Simulation summary

compound  symmetry  functional  ΔHf [eV per atom]
Eu4ZrN4  C2/c  DFT (r2SCAN)  -1.3
MoAg4TeO8  F-43m, #216  DFT (r2SCAN)  -0.9
Pd3S2  R32, #155  DFT (r2SCAN)  -0.3
PtAg2  Cmcm  r2SCAN+rVV10  0.0
VO2F·H2O  P1, #1  r2SCAN+D4  -2.0
VInI3  P63/mmc, #194  r2SCAN+rVV10  -0.6
RbK2SnBS5  Cm  r2SCAN+rVV10  -1.0
Li12Zr26N39  P-3  DFT (r2SCAN)  -1.6